Calculated properties

Within DFT (r2SCAN), an O atom (bonded to 1 In, 2 Ga and 1 Zn; 3.93 Å from the defect) at an O vacancy holding one H (charge -1; as H on metal; the missing O was bonded to 1 In and 2 Ga; nearest metals Ga at 1.6 Å, In at 2.3 Å, Ga at 2.6 Å, Zn at 3.5 Å and Ga at 3.5 Å) in a-InGaZnO<sub>4</sub> (low density, 5.53 g/cc) (remark: such values missed their lab check; a learned potential made the glass; metals trap two of the electrons, and in HSE06 such forms are almost never as stable as charge +1; includes a lasting rearrangement of the glass) is found to have a ¹⁷O quadrupolar coupling constant C_Q of 3.88 MHz and an asymmetry parameter η of the electric field gradient tensor of 0.52.